Computed values

MgPb4S4Se (C2/m) by MACE-MPA-0 (machine-learned potential) → bulk modulus 38 GPa
Sc$_2$Sr$_2$O$_5$ (C2/m, #12) by PBEsol → bulk modulus 86 GPa